Compound; Space group; System; Theory; Remark; Result
Sr2HfMnO6; #123; -; CHGNet 0.3.0 (machine-learned potential); not the ground state; lowest optical phonon at the zone centre (negative if imaginary) -51.35 cm⁻¹
NaAgClBr; R3m; +1.5% biaxial strain in the (0001) plane, other dimensions held; GGA-PBEsol; -; "lowest optical phonon at the zone centre (negative if imaginary) 62.86 cm⁻¹; mean electronic relative permittivity 3.828"
ScGaAl4N6; #8; -; PET-MAD-S 1.6 (machine-learned potential); -; lowest optical phonon at the zone centre (negative if imaginary) 153.6 cm⁻¹
LaB6; #221; under an applied pressure of 7.5 GPa; GGA-PBEsol; -; lowest optical phonon at the zone centre (negative if imaginary) 202.8 cm⁻¹
1T-HfSe2; P-3m1; -3% biaxial strain in the (0001) plane; LDA; -; lowest optical phonon at the zone centre (negative if imaginary) 113.7 cm⁻¹
SnSi3C4; #215; +0.5% biaxial strain parallel to (111); GGA-PBEsol; -; "lowest optical phonon at the zone centre (negative if imaginary) 217.1 cm⁻¹; mean electronic relative permittivity 8.044; long-wavelength refractive index (mean over directions) 2.836"
SiGe; #166; +1% biaxial strain parallel to (0001), zero out-of-plane strain; Tersoff (force field); -; lowest optical phonon at the zone centre (negative if imaginary) 123.8 cm⁻¹
Zn5HgS6; #156; -; Stillinger-Weber (force field); -; lowest optical phonon at the zone centre (negative if imaginary) 32.57 cm⁻¹
GeSi3; #160; -; SevenNet-l3i5 (machine-learned potential); -; lowest optical phonon at the zone centre (negative if imaginary) 111.4 cm⁻¹
NaZrS2; R3m; -; LDA; -; lowest optical phonon at the zone centre (negative if imaginary) 142.1 cm⁻¹
MoS2; -; two-dimensional structure; r²SCAN; -; lowest optical phonon at the zone centre (negative if imaginary) 283.6 cm⁻¹
Hg4SSe3; #8; -; Stillinger-Weber (force field); -; lowest optical phonon at the zone centre (negative if imaginary) 47.06 cm⁻¹
GaBP2; #156; -; r²SCAN; -; lowest optical phonon at the zone centre (negative if imaginary) 74.67 cm⁻¹
InAlN2; #156; -; PET-OMAD-S (machine-learned potential); -; lowest optical phonon at the zone centre (negative if imaginary) 136.7 cm⁻¹
PdSe; #194; -; GGA-PBEsol; -; lowest optical phonon at the zone centre (negative if imaginary) 86.59 cm⁻¹
CaBiS2F; #129; at the lattice parameters of SrBiS2F; PBE+D3(BJ); -; lowest optical phonon at the zone centre (negative if imaginary) -58.06 cm⁻¹
Ba3Hf2ZrO9; #164; -; MACE-MPA-0 (machine-learned potential); -; lowest optical phonon at the zone centre (negative if imaginary) 84.72 cm⁻¹
wurtzite InP; #186; under uniaxial strain of +3% in the [0001] direction; GFN1-xTB (tight binding); -; lowest optical phonon at the zone centre (negative if imaginary) 49.50 cm⁻¹
CoAl2; #164; under an applied pressure of 2 GPa; EAM (force field); -; lowest optical phonon at the zone centre (negative if imaginary) 178.8 cm⁻¹
Ge3Si; #12; -1.6% biaxial strain parallel to (100); PET-OMAD-S (machine-learned potential); -; lowest optical phonon at the zone centre (negative if imaginary) 75.43 cm⁻¹
Sc2TiAlO6; #225; -; SevenNet-0 (machine-learned potential); -; lowest optical phonon at the zone centre (negative if imaginary) -322.7 cm⁻¹
GeSi2; #119; +1% biaxial strain parallel to (001), zero out-of-plane strain; MACE-MPA-0 (machine-learned potential); -; lowest optical phonon at the zone centre (negative if imaginary) 105.2 cm⁻¹
GaSb3N4; P-43m; -; GGA-PBE; -; lowest optical phonon at the zone centre (negative if imaginary) -237.0 cm⁻¹
LaLuAl2O6; #6; -; SevenNet-0+D3(BJ) (machine-learned potential); -; lowest optical phonon at the zone centre (negative if imaginary) -163.0 cm⁻¹